DFT results

At the r2SCAN ΔSCF level, a Hf atom (bonded to 7 O at 2.01 to 2.30 Å; 3.1 Å from the defect's centre; 3.1 Å into the monoclinic HfO2(010) from the electrode's outer plane) at interstitial H (2.1 Å into the monoclinic HfO2(010) from the electrode's outer plane) in a stack of TiN(001)/m-HfO2(010)/TiN(001) (+7.5 O/nm²) (remark: atoms' shifts narrowly missed their lab check; one small model of the interface; the frozen core made Hf's shifts 21% too large in test molecules) shows a ΔBE (Hf 4f, same atom, with defect minus without) of 0.35 eV.
At the HSE06 ΔSCF on r2SCAN geometries level, titanium incorporated on the hafnium sublattice neighboring sulfur incorporated on the oxygen sublattice in monoclinic HfO2 (P2_1/c) (charge 0, on the O site with 4 Hf at 2.14 to 2.25 Å, atom: Hf with 6 O at 2.02 to 2.26 Å and 1 S at 2.48 Å, 2.5 Å from the defect) (remark: such values missed their lab check, which had only other elements; the frozen core may make Hf's shifts 10 to 20% too large) shows a Hf 4f core-level shift relative to the perfect crystal of -0.39 eV.
At the r2SCAN ΔSCF on HSE06 geometries level, a Hf atom (bonded to 6 O at 2.00 to 2.33 Å; 2.2 Å from the defect's centre; at the interface) at an O vacancy (charge +2; 0.1 Å into the amorphous HfO2 from the interface) in a stack of non-crystalline HfO2 layer over a non-crystalline In3GaZn2O8 underlayer (remark: atoms' shifts narrowly missed their lab check; one small model of the interface; includes a wider rearrangement of the stack; atoms move off their sites; the frozen core made Hf's shifts 21% too large in test molecules) shows a ΔBE (Hf 4f, same atom, with defect minus without) of 0.43 eV.
At the PBEsol ΔSCF on HSE06 geometries level, a Hf atom (bonded to 6 O at 1.95 to 2.34 Å; 2.5 Å from the defect's centre; 0.6 Å into the amorphous HfO2 from the SiO2/HfO2 interface nearest the channel's upper face) at an O vacancy (charge +2; 1.6 Å into the amorphous HfO2 from the SiO2/HfO2 interface nearest the channel's upper face) in a stack of HfO2/SiO2 on a (001)-oriented silicon substrate (remark: atoms' shifts narrowly missed their lab check; one small model of the interface; includes a wider rearrangement of the stack; atoms move off their sites; the defect has rebonded away from its first site; a final state kept from drawing electrons into an empty level; the frozen core made Hf's shifts 21% too large in test molecules) shows a Hf 4f core-electron binding energy shift (ΔCEBE), zeroed at the interior average of the amorphous HfO2 film without the defect of 0.09 eV, an initial-state contribution to the Hf 4f core-level shift relative to the mean line position inside defect-free amorphous HfO2 of -0.12 eV and a final-state contribution to the Hf 4f core-level shift relative to the mean line inside defect-free amorphous HfO2 of 0.21 eV.
According to PBEsol ΔSCF on r2SCAN geometries, strontium incorporated on the lanthanum sublattice neighboring hafnium incorporated on the lanthanum sublattice in hexagonal La2O3 (charge -2, on the O site with 4 La at 2.37 to 2.45 Å, atom: Hf with 6 O at 2.08 to 2.18 Å, part of the defect) (remark: such values missed their lab check, which had only other elements; the frozen core may make Hf's shifts 10 to 20% too large; less sure, as charge may have moved towards the hole) has a Hf 4f core-level shift with respect to Hf_La in the +1 charge state of -0.64 eV.
According to r2SCAN ΔSCF on HSE06 geometries, a Hf atom (bonded to 6 O at 1.95 to 2.33 Å; 2.2 Å from the defect's centre; 1.1 Å into the monoclinic HfO2 from the interface) at an O vacancy (charge +1; spin moment 1 μB; 0.8 Å into the monoclinic HfO2 from the interface) in a stack of monoclinic HfO2(001)/amorphous SiO2 stack (remark: atoms' shifts narrowly missed their lab check; one small model of the interface; the mean of any spin-split line; includes a move of the unpaired electrons, which photoemission may not show; the frozen core made Hf's shifts 21% too large in test molecules) has a ΔBE (Hf 4f, same atom, with defect minus without) of 0.16 eV.
According to PBEsol ΔSCF on HSE06 geometries, a Hf atom (bonded to 5 O at 1.91 to 2.18 Å; 3.5 Å from the defect's centre; 2.8 Å into the amorphous Hf0.5Zr0.5O2 from the SiO2/Hf0.5Zr0.5O2 interface nearest the channel's lower face) at interstitial H (charge +1; 1.0 Å into the amorphous Hf0.5Zr0.5O2 from the SiO2/Hf0.5Zr0.5O2 interface nearest the channel's lower face) in a stack of Hf0.5Zr0.5O2/SiO2 on a (001)-oriented silicon substrate (remark: atoms' shifts narrowly missed their lab check; one small model of the interface; a final state kept from drawing electrons into an empty level; the frozen core made Hf's shifts 21% too large in test molecules) has a Hf 4f core-electron binding energy shift (ΔCEBE), zeroed at the interior average of the amorphous Hf0.5Zr0.5O2 film without the defect of 0.18 eV, an initial-state contribution to the Hf 4f core-level shift relative to the mean line position inside defect-free amorphous Hf0.5Zr0.5O2 of 0.07 eV and a final-state contribution to the Hf 4f core-level shift relative to the mean line inside defect-free amorphous Hf0.5Zr0.5O2 of 0.11 eV.
According to r2SCAN ΔSCF on HSE06 geometries, a Hf atom (bonded to 7 O at 2.04 to 2.36 Å; 3.1 Å from the defect's centre; 3.0 Å into the amorphous HfO2 from the interface) at an O vacancy with added 2 H (charge 0; at the interface) in a stack of HfO2/Si(001) stack (remark: atoms' shifts narrowly missed their lab check; one small model of the interface; the frozen core made Hf's shifts 21% too large in test molecules) has a ΔBE (Hf 4f, same atom, with defect minus without) of -0.11 eV.